amorphous InGaZnO4, O atom (bonded to 1 In, 1 Ga and 1 Zn; 2.42 Å from the defect) at interstitial H (charge -1; as a hydroxyl; nearest metals Zn at 2.6 Å, Zn at 2.7 Å, In at 2.7 Å, In at 2.9 Å and Zn at 3.4 Å) by HSE06 on r²SCAN geometries (remark: such values missed their lab check; a learned potential made the glass; it may ionize in a larger cell; metals trap two of the electrons, and in HSE06 such forms are almost never as stable as charge +1; the sign means little, as η is near 1) -> C_Q(¹⁷O) 4.10 MHz